DFT results

r²SCAN gives the Ag–Ba exchange defect in BaAg in Pnma, orthorhombic (charge: 0) a swap energy ΔE<sub>swap</sub> for two nearby atoms of 2.55 eV.
r²SCAN+rVV10 gives Al and In on each other's sites in In3AlSb4 in P-43m (charge: 0) a swap energy ΔE<sub>swap</sub> for two nearby atoms of -0.02 eV.
r²SCAN gives the Al–Ca exchange defect in Ca<sub>10</sub>Al<sub>6</sub>Ge<sub>9</sub> in R-3m, rhombohedral (charge: 0) a swap energy ΔE<sub>swap</sub> for two nearby atoms of 1.52 eV.
r²SCAN predicts that the Ge–Sn exchange defect in ordered Sn<sub>0.75</sub>Ge<sub>0.25</sub> in P-4m2, tetragonal (charge: 0) has a swap energy ΔE<sub>swap</sub> for two nearby atoms of -0.14 eV.
r²SCAN gives the Mg–Si exchange defect in orthoenstatite MgSiO<sub>3</sub> (charge: 0) a swap energy ΔE<sub>swap</sub> for two nearby atoms of 3.25 eV.
r²SCAN gives the Ge–Pd exchange defect in MnP-type PdGe (charge: 0) a swap energy ΔE<sub>swap</sub> for two nearby atoms of 2.01 eV.
r²SCAN predicts that the Hf–Sr exchange defect in tetragonal perovskite SrHfO<sub>3</sub> (charge: 0) has a swap energy ΔE<sub>swap</sub> for two nearby atoms of 4.30 eV.
r²SCAN+rVV10 predicts that the Cd–Hg exchange defect in ordered Hg<sub>0.25</sub>Cd<sub>0.75</sub>Te in P-4m2, tetragonal (charge: 0) has a swap energy ΔE<sub>swap</sub> for two nearby atoms of 0.00 eV.
r²SCAN gives Bi and Nb on each other's sites in BiNbO4 in Pnna (charge: 0) a swap energy ΔE<sub>swap</sub> for two nearby atoms of 2.06 eV.
r²SCAN gives Ba and Si on each other's sites in BaSi in Cmcm (charge: 0) (remark: ends as another defect, in which an exchanged atom lies far from the site that it was given) a swap energy ΔE<sub>swap</sub> for two nearby atoms of 4.29 eV.
r²SCAN+U gives the Sr–Y exchange defect in Sr<sub>6</sub>YCr(BO<sub>3</sub>)<sub>6</sub> in R-3, rhombohedral (charge: 0) a swap energy ΔE<sub>swap</sub> for two nearby atoms of 0.86 eV.
r²SCAN predicts that the Ba–Sr exchange defect in Ba<sub>3</sub>SrIr<sub>2</sub>O<sub>9</sub> in C2/c, monoclinic (charge: 0) has a swap energy ΔE<sub>swap</sub> for two nearby atoms of 1.40 eV.
r²SCAN predicts that the Al–Ge exchange defect in LaAlGe in I4<sub>1</sub>md, tetragonal (charge: 0) has a swap energy ΔE<sub>swap</sub> for two nearby atoms of 0.66 eV.
r²SCAN predicts that the O–Ti exchange defect in anti-CdI2-type Ti<sub>2</sub>O (charge: 0) (remark: ends as another defect, in which an exchanged atom lies far from the site that it was given) has a swap energy ΔE<sub>swap</sub> for two nearby atoms of 7.71 eV.
r²SCAN+rVV10 predicts that Hf and S on each other's sites in 1T-HfS2 in P-3m1 (charge: 0) (remark: ends as another defect, in which an exchanged atom lies far from the site that it was given) has a swap energy ΔE<sub>swap</sub> for two nearby atoms of 10.07 eV.
r²SCAN+rVV10 predicts that the Be–Hg antisite pair in BeHgTe2 in I-42d (charge: 0) has a swap energy ΔE<sub>swap</sub> for two nearby atoms of 0.52 eV.